W$_{2}$Ti$_{2}$Si$_{3}$Ge (Pmm2, No. 25)
functional: BLYP
volume per atom: 15.9 Å3/atom

GeSi$_{2}$C$_{2}$Sn (Imm2, No. 44)
functional: PET-OMat-S (machine-learned potential)
volume per atom: 15.4 Å3/atom

Zn3CdS2Te2 (P4/mmm)
functional: PET-MAD-S 1.6 (machine-learned potential)
volume per atom: 21.4 Å3/atom

Ru$_{2}$PtNi (P4mm, No. 99), biaxial ε$_{∥}$ = +2.4%, (001) plane
functional: MACE-MPA-0 (machine-learned potential)
volume per atom: 14.0 Å3/atom

ordered Sn$_{0.5}$Si$_{0.5}$C (P6$_{3}$mc, No. 186)
functional: DFT-PBEsol
volume per atom: 13.1 Å3/atom

PbGeSi$_{2}$O$_{8}$ (P3m1, No. 156)
functional: DFT (r2SCAN)
volume per atom: 20.8 Å3/atom

GeSi$_{5}$ (P31m, No. 157)
functional: GFN1-xTB (tight binding)
volume per atom: 22.4 Å3/atom

In$_{3}$GaTe$_{2}$Se$_{2}$ (F222, No. 22)
functional: PET-OMat-S (machine-learned potential)
volume per atom: 30.5 Å3/atom